crystal & symmetry & system & theory & result \\
\hline
C6 Hf5 Nb4 & P1 & - & rev-vdW-DF2 & DOS within ~0.4 eV of E$_{F}$ 0.389 states/eV per atom \\
Ag2 Ga2 S1 Se3 & C2 & - & LDA & formation energy -0.4 eV/atom \\
Ag2 La2 Sn3 & P2$_{1}$/m & neutral vacancy on the La sublattice (VLa) (12-fold site), 28 atoms per supercell & PBEsol & DOS within ~0.4 eV of E$_{F}$ 0.388 states/eV per atom \\
1T-TaS$_{2}$ & - & Zn-on-Ta substitution (ZnTa), 25% Zn doping & r2SCAN & DOS within ~0.4 eV of E$_{F}$ 0.272 states/eV per atom \\
Rh2AgSn2 & P4/mbm & (101) surface, 11.4 Å film & r2SCAN+D3(BJ)-ATM & DOS within ~0.2 eV of E$_{F}$ 0.430 states/eV per atom \\
As4 Ga4 In1 Sb1(010) surface & Cm & t$_{film}$ = 8.2 Å & HISS & theoretical lowest direct band-gap energy E$_{dir}$ 1.954 eV \\
RbScSe2O6 & P63mc & S substituting for O (4-fold site), 1 in 24 & HSE06 & ΔE$_{sub}$ 2.6 eV \\
MoCo2Al & Fm-3m & (110) surface, 4.1 Å film & r2SCAN & surface formation energy 2.5 J/m² \\